DFT results

Mn3Sn(0001) surface [P6_3/mmc], 8.6 Å thick film by SevenNet-l3i5 (machine-learned potential) => surface energy 1.25 J/m²